Calculated properties

Task: estimate the PBEsol result for the Ru-Rh-Pt compound Ru2RhPt (P3m1).
Answer: computed energy band gap 0.00 eV

Task: estimate the LDA result for SnSSe (P63mc).
Answer: average volume per atom 22.1 Å3/atom